DFT results

Within r2SCAN+rVV10 with PBEsol's Born charges and ε∞, Ge-doped rutile TiO2 (1 Ge replacing Ti in 8 formula units) ((110)-oriented single-domain C2/m film, biaxial misfit strain u_m = -2%, parent rutile axes ordered a ≤ b, 0 K, fixed-strain boundary conditions) (remark: this method missed its lab check; for one orientation of the dopants; undoped rutile TiO2 comes out much too soft) is found to have an effective out-of-plane k value over ±1 MV/cm of 75.8, an electric-field-induced polarisation normal to the film plane at 1 MV/cm of 6.62 μC cm⁻² and an ESD (1 MV/cm, field normal to film) of 3.36 J/cm³.
Within PBEsol + Boltzmann transport, epsilon-NiIn [P6/mmm] (remark: the same calculation in r2SCAN missed its lab check) is found to have an a-axis phonon-limited resistivity at 295 K of 23.1 micro-ohm cm, a ρ_c(295 K), phonon-limited of 3.41 micro-ohm cm and an average electrical resistivity over crystal directions at 295 K, phonon scattering only of 7.89 micro-ohm cm.
Co on Zn's site in wurtzite ZnO [P63mc] was studied in DD-RSH-CAM (remark: this method missed its lab check), where its lowest thermodynamically stable charge state equals 0.00 e.
Within ωB97X-D3(BJ), gaseous AsFBr⁺ (singlet, cation of: bromofluoroarsenic) is found to have a distance between the arsenic and fluorine atoms of 1.679 Å, a distance between the arsenic and bromine atoms of 2.185 Å and a Br–As–F angle of 101 °.
the (21-30) 180° domain wall in wurtzite Al0.167Ga0.833N (IDB* model, kink interval 2½ cells, step mechanism: kink motion, random configurations: 1, sites: 216) was studied in LDA on r2SCAN+rVV10 geometries (remark: not checked against measurements), where its domain wall energy equals 383 mJ/m².
Hf3Cu4Si4 [Immm] (r2SCAN structure, axes a < b < c) was studied in r2SCAN + Boltzmann transport with a constant mean free path (remark: not checked against measurements), where its three-axis average of the transverse orbital MR at a field-mean free path product of 100 T nm equals 1.6 %, its three-axis average of the transverse orbital MR at a field-mean free path product of 1000 T nm equals 46 %, its ordinary (orbital) longitudinal magnetoresistance averaged over three axes at a field–mean-free-path product of 100 T nm equals 0.91 % and its ordinary (orbital) longitudinal magnetoresistance averaged over three axes at a field–mean-free-path product of 1000 T nm equals 20 %.
The reaction Ru(tmm)(CO)3 → C7H5O3Ru* + H* (by C-H scission; Ru(tmm)(CO)3 = tricarbonyl(trimethylenemethane)ruthenium) at a full inhibitor layer of aniline (bound by aniline → C6H6N* + ½ H2; 2.0 per nm²) on bare Co(0001) (1.47 nm² cell, gas at 10 Pa) was studied in transition-state theory on rev-vdW-DF2//r2SCAN+rVV10 (remark: not checked against measurements; from a constrained structure, not a true saddle; the inhibitors move aside, over an unknown barrier; the top may be a constrained point on the way into the layer; with estimated vibrations), where its k_B T² d ln k/dT for the reaction from the adsorbed state at 250 °C equals 0.58 eV, its log10 of the first-order rate constant for reaction of the adsorbed species, in s⁻¹, at 250 °C equals 6.4, its log10 of the reverse rate constant in s⁻¹ at 250 °C equals -8.6 and its log10 of the reaction probability at 250 °C equals -8.6.
Boron hopping between interstitial positions in Ag (path: the lowest for long-range travel) was studied in GGA-PBEsol (remark: this method missed its lab check), where its lowest principal value of the elastic dipole difference, saddle point minus orientation-averaged ground state (positive = expansive) equals -3.3 eV, its middle eigenvalue of ΔP = P_saddle − ⟨P_ground state⟩, with ⟨ ⟩ the average over orientations (positive for lattice expansion) equals -1.4 eV and its maximum eigenvalue of the elastic dipole difference P_saddle − ⟨P_gs⟩, with ⟨ ⟩ the average over orientations (positive = expansive) equals 12.1 eV.
Within r2SCAN meta-GGA, Si3Ge (space group P-4m2) in which Ga replaces 2.08% of the Si atoms (7.5×10²⁰ cm⁻³) (ordered alloy, periodic array of neutral dopants, site beside 2 Si and 2 Ge, at the undoped r2SCAN lattice, site symmetry mm2, no spin-orbit coupling) (remark: not checked against measurements; another form is close in energy, and other methods may prefer it) is found to have a VBM position above E_F of 0.270 eV and an ε_c − ε_F of 0.771 eV.
Within HSE06-D3//r2SCAN+rVV10, SiH2(NEt2)2 adsorbed on bare anatase TiO2(101) (intact molecule, surface coverage 0.52 nm^-2) (remark: not checked against measurements; partly dissociated, with a bond stretched by over 18%; at best metastable, as a reacted form is lower in r2SCAN+rVV10) is found to have an adsorption energy, negative when adsorption is favourable of -1.49 eV.
an isolated pair of neutral Se and Zr atoms (lowest electronic state found, relative to the separate atoms) was studied in scalar-relativistic LDA (remark: not checked against measurements), where its two-body interaction energy at 2.2 Å separation equals -6.396 eV.
gaseous SiCl2(OSiH3) (name: dichloro(siloxo)silicon) was studied in r2SCAN-D4//ωB97X-D3(BJ) (remark: not checked against measurements), where its vertical ionization potential equals 8.86 eV, its adiabatic IE equals 7.43 eV, its EA_vert equals 1.38 eV, its adiabatic electron affinity equals 2.46 eV and its first VDE of the corresponding monoanion equals 3.44 eV.
the dissociation of PHBr into PH and Br in the gas phase was studied in r2SCAN-D4//ωB97X-D3(BJ) (remark: not checked against measurements), where its 0 K bond dissociation energy equals 2.83 eV.
atomic H adsorbed on Ni-terminated δ-Ni2Si(100) (axes b < a < c) precovered with 1.9 (EtCp) per nm² (1.57 nm² cell) was studied in r2SCAN+rVV10//rev-vdW-DF2 (remark: the same calculation in rev-vdW-DF2 missed its lab check on clean surfaces), where its ΔE_form, H2(g) reference equals -0.19 eV.
Within harmonic transition-state theory on rev-vdW-DF2, the elementary step C2H4* → 2CH2* on Al3Sc(111) (Al/Sc-terminated) (remark: this method missed its lab check on barriers) is found to have a log10 of the rate constant of the forward reaction in s⁻¹ at 200 °C of 0.4, a log10 of the rate constant of the forward reaction in s⁻¹ at 300 °C of 2.7, a log10 of the rate constant of the forward reaction in s⁻¹ at 400 °C of 4.4, a log10 of the reverse reaction rate per site in s⁻¹ at unit coverages and 300 °C of -2.8 and a common logarithm of the reaction probability per molecule striking the surface from the gas at 300 °C of -5.6.
Within scalar-relativistic r2SCAN, an isolated neutral Mg–Si atom pair (lowest electronic state found, classical scattering, repulsive part of the potential, Si projectile on a stationary Mg target, lab-frame energy) (remark: not checked against measurements) is found to have a S_n at 216 eV of 272 eV Å², a S_n at 647 eV of 442 eV Å², a S_n at 2156 eV of 647 eV Å² and a S_n at 6467 eV of 764 eV Å².
Within HSE06 hybrid DFT, a missing N atom near the SiO2-on-Si3N4 interface (6.2 Å deep in the a-Si3N4 layer measured from interface 2, bonded to 3 Si) (remark: one site in one model; a metastable level; the glass itself may hold the carrier; a nearby site is lower; a lower state of another sort isn't counted; this method missed its lab check; includes rebonding) is found to have an unrelaxed trap level (+2 → +1, initial-state geometry) above the valence band top of amorphous Si3N4 of 2.59 eV, a structural relaxation energy after vertical charging, q = +2 to q = +1 of 2.06 eV and a configuration coordinate displacement ΔQ for the +2/+1 transition of 11.8 amu^½ Å.
Within HSE06 ΔSCF on r2SCAN+rVV10 geometries, a Hf atom (bonded to 4 O, and to 3 O of the surface) of intact adsorbed Hf(OMe)4 on OH/4H-SiC(0001) (1 OH on every top-layer Si) (adsorption density 1.02 nm⁻²) (remark: not checked against measurements; an idealized termination; less sure for a transition metal in a compound) is found to have a core-level Hf 4f7/2 binding-energy shift (relative to Hf bonded to 4 O in gaseous Hf(OMe)4) of -0.56 eV.
Within GGA-PBEsol, RP Sr2TiO4 ((001) film clamped to the lattice of SrRuO3, space group I4/mmm, the ideal Ruddlesden-Popper cell's axes a ≤ b) (remark: the same calculation in PBEsol on the r2SCAN+rVV10 structure missed its lab check) is found to have an aa component of the electronic dielectric tensor of 5.11, an ε_∞ along b of 5.11 and an ε_∞ (E ∥ c) of 4.84.
Within r2SCAN ΔSCF, an In atom (neighbours O at 2.12, 2.15, 2.15, 2.27 and 2.38 Å; H at 1.80 Å; nearest metal In at 3.30 Å; 1.8 Å from the defect) at interstitial H (charge -1; as H on metal; nearest metals In at 1.8 Å, In at 1.9 Å, Ga at 2.8 Å, Ga at 3.2 Å and In at 3.5 Å) in amorphous indium-gallium oxide (3:1 In:Ga) (remark: not checked against measurements; a learned potential made the glass; usually not the lowest form at this charge; without the cell's charged background, about 0.2 eV higher per unit of positive charge) is found to have an In 3d BE shift vs. mean In BE of the defect-free film of -0.22 eV.
4H-SiC (P63mc) with B on 2.08% of the Si sites (1.0×10²¹ cm⁻³) (periodic array of neutral dopants, site beside 4 C (hexagonal), at the undoped r2SCAN lattice, site symmetry 3m, no spin-orbit coupling) was studied in TASK on r2SCAN geometries (remark: not checked against measurements; another form is close in energy, and other methods may prefer it), where its Fermi level depth below the valence band maximum (undoped host, rigid-band approximation, same hole concentration) equals 0.168 eV and its N(E_F) of the undoped host with rigid bands at the same hole concentration equals 9e+21 per eV per cm³.
Within HSE06 hybrid DFT, a N_Al center in AlN (charge +1, spin 1/2, about Cs symmetry, nucleus: Al with 4 N at 1.86 to 2.09 Å, 3.09 Å from the atom with the most spin, mean of 2 alike) is found to have a ²⁷Al nuclear quadrupole coupling constant (NQCC) of 10.9 MHz, a nuclear quadrupole coupling asymmetry η of 0.43, a N↑ − N↓ in the atom's Voronoi cell of 0.005 electrons, an integrated p spin density inside the atomic PAW sphere of 0.001 electrons and an atomic d spin population ρ_d (PAW sphere) of 0.001 electrons.
Within PBE0-D3(BJ) on r2SCAN+rVV10 geometries, the reaction Si-O + HF → Si-F + H-O of one molecule with one Si-O bond in FSG (SiOF) with 7 at.% F (modeled as Si36F8O68) (one bond chosen as representative, 1.63 Å long, coordination 4 O at the attacked Si and 2 Si at the leaving O, angle at that O 130°) (remark: the same calculation in r2SCAN+rVV10 missed its lab check on reaction energies; the glass is a bond-switching model) is found to have a product-state energy with the free molecule plus empty glass as the zero of energy (negative = more stable) of -0.04 eV.
Within HSE06 hybrid DFT, a peroxide O-O dimer (self-trapped holes, defect charge +2) in amorphous In-Zn-O (1:1 In:Zn) (on atoms at most a few Å from an O site at the VB maximum, starting bond distances to Zn/Zn/In = 1.90/1.92/2.13 Å) (remark: a learned potential made the glass; not checked against measurements, and a related check on crystals missed; a single hole may be bound too weakly; one site in one model; includes a lasting rearrangement of the glass) is found to have a correlation energy U of -0.84 eV.